DFT results

## CsMnSn₃O₈ (P1)
HSE results
calculated min. direct gap: 2.68 eV
calculated band gap in the presence of spin-orbit coupling: 2.60 eV

## SiH₃F (monofluorosilane) (P2₁/c)
r²SCAN+rVV10 results
calculated min. direct gap: 6.45 eV

## NaMnBr₄ (C2/c)
HSE results
calculated min. direct gap: 1.55 eV

## In₂HfF₆ (P3̄m1)
HSE results
calculated min. direct gap: 2.80 eV
calculated band gap in the presence of spin-orbit coupling: 1.61 eV
calculated minimum direct band gap with spin-orbit coupling: 2.66 eV

## La2UN4 (Pbam)
HSE results
calculated min. direct gap: 2.72 eV
calculated band gap in the presence of spin-orbit coupling: 2.17 eV
calculated minimum direct band gap with spin-orbit coupling: 2.49 eV

## SnTa2O6 (C2/c)
HSE results
calculated min. direct gap: 3.09 eV
calculated band gap in the presence of spin-orbit coupling: 3.03 eV
calculated minimum direct band gap with spin-orbit coupling: 3.05 eV

## TlVCl₆ (R3̄)
HSE results
calculated min. direct gap: 1.77 eV
calculated band gap in the presence of spin-orbit coupling: 1.61 eV
calculated minimum direct band gap with spin-orbit coupling: 1.76 eV

## Ba₂CuF₆ (C2/m)
HSE results
calculated min. direct gap: 4.41 eV

## Cs₂TiI₅ (I4mm)
r²SCAN+U+rVV10 results
calculated min. direct gap: 1.83 eV
calculated band gap in the presence of spin-orbit coupling: 1.75 eV

## C16H13NO3S (P-1)
HSE results
calculated min. direct gap: 3.98 eV
calculated band gap in the presence of spin-orbit coupling: 3.98 eV

## La₃Al₂TiO₉ (C2/m)
HSE results
calculated min. direct gap: 1.40 eV

## Cu₃Mg₂SbO₆ (R3̄c)
HSE results
calculated min. direct gap: 2.50 eV
calculated band gap in the presence of spin-orbit coupling: 2.50 eV
calculated minimum direct band gap with spin-orbit coupling: 2.50 eV